First-principles data

SnGe<sub>2</sub>SiO<sub>8</sub> (P3m1) / AM05 / electron effective mass: 0.39 m_e
nitratine (NaNO<sub>3</sub>), +1% uniaxial deformation along [11-20], cell otherwise fixed / GGA-PBE / electron effective mass: 2.42 m_e
NbTaNa<sub>2</sub>O<sub>6</sub> (Pmm2), external pressure of 3 GPa / r²SCAN (remark: doubtful) / electron effective mass: 0.44 m_e
Al<sub>2</sub>BiLaO<sub>6</sub> (I-42m), uniaxial strain ∥ [001]: -0.5% / LAK / electron effective mass: 0.32 m_e